Task: estimate the PBE result for ordered ZnSi$_{0.25}$Ge$_{0.75}$N$_2$ [P1, #1].
Answer: static dielectric constant 10